Calculated properties

## amorphous InGaZnO_x (In/Ga/Zn molar ratio 3/2/1), O atom (bonded to 3 In and 1 Ga; 2.55 Å from the defect) at an O vacancy holding two H (charge +2; as one H on metal and a hydroxyl; the missing O was bonded to 2 In, 1 Ga and 1 Zn; nearest metals Ga at 1.9 Å, Zn at 2.4 Å, In at 2.7 Å, In at 3.0 Å and In at 3.7 Å)
LAK on r2SCAN geometries results
remark: such values missed their lab check; a learned potential made the glass
¹⁷O C_Q: 2.12 MHz